First-principles data

compound & case & method & remark & result \\
\hline
clean Co(0001) & surface Co atom (bonded to 9 Co, and to N and Si of the adsorbate; 0.2 Å above the adsorbate-free surface's top heavy atom; one of 2 alike) beside reacted SiH(NMe2)3 (split into C6H18N3Si (on Co) and H (on Co)), surface concentration Γ = 1.19 nm⁻² & PBEsol ΔSCF on r2SCAN+rVV10 geometries & its lab check passed, but had no case like this; other products may be lower; about the mean of a spin-split line & core-level Co 2p3/2 binding-energy shift (relative to the substrate's own line) -0.08 eV \\
amorphous In-Ga-Zn oxide (In:Ga:Zn = 3:1:1) & O vacancy (charge +1; the missing O was bonded to 3 In; nearest metals In at 2.1 Å, In at 2.1 Å, In at 2.1 Å, Ga at 3.5 Å and In at 3.8 Å) & LAK on r2SCAN geometries & not checked against measurements; a learned potential made the glass; this form is never the stable one in HSE06 & standard deviation of the whole ESR pattern from In, Ga and H hyperfine splittings 144.2 mT; standard deviation of the whole ESR pattern from In, Ga and H hyperfine splittings (without the nucleus that adds most) 82.9 mT; participation ratio of the spin (as a share of a cell of about 170 atoms) 0.074 \\